compound  system  theory  remark  result
gas-phase ligand exchange Pt(MeCp)(CH3)3 + AlH(CH3)2 → PtH(MeCp)(CH3)2 + Al(CH3)3  -  transition-state theory with Eckart tunneling on ωB97M-V//ωB97X-D3(BJ)  not checked against measurements  decadic logarithm of the fraction of reactive collisions in the infinite-pressure limit at 100 °C -12.4; decadic logarithm of the fraction of reactive collisions in the infinite-pressure limit at 200 °C -11.2; decadic logarithm of the fraction of reactive collisions in the infinite-pressure limit at 300 °C -10.5; decadic logarithm of the fraction of reactive collisions in the infinite-pressure limit at 400 °C -9.9
pristine C54-TiSi2(001)  reaction Hf(NO3)4 → HfN3O10* + NO2* (in which further bonds part too), surface cell area 1.57 nm², p = 10 Pa  transition-state theory on rev-vdW-DF2//r²SCAN+rVV10  this method missed its lab check on sticking probabilities; a lower, reacted state exists; an upper limit; no saddle was found; the slab has a lower form  base-10 logarithm of the reactive sticking coefficient, 250 °C 0.0
protonolysis reaction NbCl5 + HN(CH3)2 → Nb(N(CH3)2)Cl4 + HCl in the gas phase  -  transition-state theory with Eckart tunneling on ωB97M-V//ωB97X-D3(BJ)  this method missed its lab check on rates  decadic logarithm of the fraction of reactive collisions in the infinite-pressure limit at 100 °C -10.0; decadic logarithm of the fraction of reactive collisions in the infinite-pressure limit at 200 °C -9.0; decadic logarithm of the fraction of reactive collisions in the infinite-pressure limit at 300 °C -8.2; decadic logarithm of the fraction of reactive collisions in the infinite-pressure limit at 400 °C -7.7
the gas-phase abstraction ZnCl2 + SiCl3 → ZnCl + SiCl4  -  transition-state theory with Eckart tunneling on ωB97M-V//ωB97X-D3(BJ)  -  decadic logarithm of the fraction of reactive collisions in the infinite-pressure limit at 100 °C -6.5; decadic logarithm of the fraction of reactive collisions in the infinite-pressure limit at 200 °C -6.1; decadic logarithm of the fraction of reactive collisions in the infinite-pressure limit at 300 °C -5.8; decadic logarithm of the fraction of reactive collisions in the infinite-pressure limit at 400 °C -5.6